| formula | case | method | remark | initial-state In 1s core-level binding energy shift relative to the In average in the defect-free film [eV] | initial-state In 1s core-level binding energy shift relative to the same atom in the defect-free structure [eV] |
|---|---|---|---|---|---|
| amorphous InGaZnO4 (cooled at 270 K/ps) | In atom (bonded to 5 O; 3.45 Å from the defect) at interstitial H (charge -1; as H on metal; nearest metals Zn at 1.6 Å, Ga at 2.4 Å, Ga at 2.6 Å, Zn at 3.3 Å and Zn at 3.4 Å) | r²SCAN | not checked against measurements; a learned potential made the glass; usually not the lowest form at this charge; includes a lasting rearrangement of the glass; without the cell's charged background, about 0.2 eV higher per unit of positive charge; with the core hole its sign may differ | -0.46 | -0.23 |
| amorphous indium gallium zinc oxide with an atomic ratio of In:Ga:Zn = 10:1:1 | In atom (bonded to 5 O and 1 H; to 5 O without the defect; 1.98 Å from the defect) at interstitial H (charge -1; as H on metal; nearest metals In at 1.9 Å, In at 2.0 Å, Ga at 2.8 Å, Ga at 3.0 Å and In at 3.1 Å) | r²SCAN | not checked against measurements; a learned potential made the glass; usually not the lowest form at this charge; without the cell's charged background, about 0.2 eV higher per unit of positive charge; with the core hole its sign may differ | 0.05 | -0.07 |